- hydroxylated α-Al₂O₃(0001), with 15.3 bridging OH per nm², reaction O-H* + O-Ta(NtBu)(NEt2)2* → (O)2Ta(NtBu)(NEt2)* + HNEt2 (later ligand exchange; following O-H* + Ta(NtBu)(NEt2)3 → O-Ta(NtBu)(NEt2)2* + HNEt2; the grafted Ta is bonded to one O and two OH of the surface), 1.37 nm² supercell: HSE06-D3(BJ)//r2SCAN+rVV10 (remark: r2SCAN+rVV10 missed its lab check on barriers; the path ends above the lowest product, and the step's own rise may be far lower) overall barrier (largest rise from any state to a later one, desorption included) 1.88 eV